crystal	space group	case	method	remark	result
zircon-type yttrium orthovanadate	-	Y-site Ba, site fraction 1/6	DFT (r2SCAN)	doubtful: the moment doesn't fit the electron count, so bands are partly filled on this k-mesh	total spin moment ms of the cell 0.519 Bohr magnetons; largest on-site spin moment 0.054 Bohr magnetons
dugganite-type V2Zn3Pb3TeO14	-	Pb-site Bi, site fraction 1/6	DFT (r2SCAN)	-	total spin moment ms of the cell 1 Bohr magnetons; largest on-site spin moment 0.360 Bohr magnetons
NaGaTe2	I-42d	Ge substituting for Ga, 1 in 8	DFT-PBEsol	doubtful: the moment doesn't fit the electron count, so bands are partly filled on this k-mesh	total spin moment ms of the cell 0.750 Bohr magnetons; largest on-site spin moment 0.082 Bohr magnetons
AgNCO	Cmcm, orthorhombic	Ag-site Cr, 25% Cr doping	PBEsol+SOC	doubtful: the moment doesn't fit the electron count, so bands are partly filled on this k-mesh	total spin moment ms of the cell 4.049 Bohr magnetons; largest on-site spin moment 3.567 Bohr magnetons; maximum on-site orbital magnetic moment (absolute value) 0.021 Bohr magnetons
ilmenite CdSnO3	R-3	Be substituting for Sn, 1 in 8	PBEsol+SOC	-	total spin moment ms of the cell 1.998 Bohr magnetons; largest on-site spin moment 0.405 Bohr magnetons; maximum on-site orbital magnetic moment (absolute value) 0.002 Bohr magnetons
Al4GaInAs6	P3m1, trigonal	neutral Al vacancy (site 4 of 4), supercell of 48 atoms	DFT (LDA)	doubtful: the moment doesn't fit the electron count, so bands are partly filled on this k-mesh	total spin moment ms of the cell 0.777 Bohr magnetons; largest on-site spin moment 0.156 Bohr magnetons
PdSe6Br2	P-1	neutral Br vacancy, 27-atom cell	rVV10	-	total spin moment ms of the cell 1 Bohr magnetons; largest on-site spin moment 0.404 Bohr magnetons
manganese monosulfide	Cmc21, orthorhombic	S-site Cl, site fraction 1/16	optPBE-vdW	doubtful	total spin moment ms of the cell 0.176 Bohr magnetons; largest on-site spin moment 3.918 Bohr magnetons
copper metasilicate	Pmma, orthorhombic	O-site Cl (2-fold site), site fraction 1/18	rVV10	not the ground state	total spin moment ms of the cell 5 Bohr magnetons; largest on-site spin moment 0.591 Bohr magnetons
Co4ZnMgS8	F-43m, cubic	neutral Cu interstitial defect, supercell of 28 atoms	mBEEF	doubtful: the moment doesn't fit the electron count, so bands are partly filled on this k-mesh	total spin moment ms of the cell 0.665 Bohr magnetons; largest on-site spin moment 0.290 Bohr magnetons
Cs2SnHgBr6	Fm-3m	neutral Sn interstitial, 40-atom cell	hybrid DFT (HSE06)	doubtful: a hybrid seldom loses a moment, so this one has probably kept a false state from its start	total spin moment ms of the cell 0.000 Bohr magnetons; largest on-site spin moment 0.446 Bohr magnetons
Fe3Ti2As2	R3m, rhombohedral	neutral Ti vacancy (11-fold site), supercell of 28 atoms	TASK	doubtful: the moment doesn't fit the electron count, so bands are partly filled on this k-mesh	total spin moment ms of the cell 19.52 Bohr magnetons; largest on-site spin moment 2.828 Bohr magnetons
Au4Tl2S3	Pmmn, orthorhombic	neutral Tl vacancy, supercell of 36 atoms	hybrid DFT (HSE06)	doubtful	total spin moment ms of the cell 0.000 Bohr magnetons; largest on-site spin moment 0.000 Bohr magnetons
TlO4Br	Pnma, orthorhombic	Tl-site Cd, site fraction 1/4	TPSS	doubtful	total spin moment ms of the cell 0.333 Bohr magnetons; largest on-site spin moment 0.061 Bohr magnetons
Ga2InP3	P-4m2, tetragonal	neutral In vacancy, supercell of 24 atoms	DFT-PBEsol	doubtful	total spin moment ms of the cell 0.246 Bohr magnetons; largest on-site spin moment 0.075 Bohr magnetons
cubic lanthanum(III) oxide	Ia-3, cubic	La-site Sr (site 1 of 2), site fraction 1/16	DFT-PBEsol	doubtful	total spin moment ms of the cell 0.351 Bohr magnetons; largest on-site spin moment 0.027 Bohr magnetons